Computed values

r2SCAN with half a core hole gives an O atom (neighbours Zn at 1.92 Å (which has 4 O), In at 2.03 Å (5 O), In at 2.07 Å (6 O)) in amorphous InGaZnO_x (In/Ga/Zn molar ratio 5/1/3) (defect-free, quenched sample 6, rearranged to a lower form, 1 eV broadening, energy scale calibrated to ZnO's measured peak) (remark: not checked against measurements; a learned potential made the glass) an oxygen K-edge photoabsorption cross section at peak 1 of 4 of 1.00 Mb, an oxygen K-edge photoabsorption cross section at peak 2 of 4 of 0.77 Mb, an O K-edge absorption cross section at the 3rd of 4 peaks of 0.73 Mb and an O K-edge XAS peak cross-section (peak 4 of 4) of 0.49 Mb.
LAK on r2SCAN geometries predicts that an O atom (bonded to 1 In, 1 Ga and 1 Zn; 3.38 Å from the defect) at interstitial H (charge -1; as a hydroxyl; nearest metals Ga at 2.5 Å, In at 2.7 Å, In at 2.8 Å, In at 3.2 Å and Ga at 3.2 Å) in amorphous InGaZnO_x (In/Ga/Zn molar ratio 1/4/1) (remark: such values missed their lab check; a learned potential made the glass; metals trap two of the electrons, and in HSE06 such forms are almost never as stable as charge +1) has a C_Q (e²qQ/h) of ¹⁷O of 4.46 MHz.